First-principles data

vacant O site in amorphous InGaZnO4, EF − E_CBM = 0, Δμ = 0 with respect to ½O2 by HSE (remark: a learned potential made the glass; not checked against measurements) → standard deviation over samples of the formation energy at the most stable site (charge +2) 0.19 eV, standard deviation over samples of the formation energy at the most stable site (charge 0) 0.23 eV